DFT results

Q: What does HSEsol give for LaCuO3 in R-3c?
A: The formation energy is -2.10 eV per atom.

Q: What does r²SCAN+U give for triclinic NiMnV4O12 in P-1?
A: The formation energy is -2.21 eV per atom.

Q: What does r2SCAN give for Ga3AlSb4 in P-43m?
A: The formation energy is -0.24 eV per atom.

Task: estimate the r²SCAN+rVV10 result for trigonal K6OTe2 in P-3m1.
Answer: formation energy -1.24 eV per atom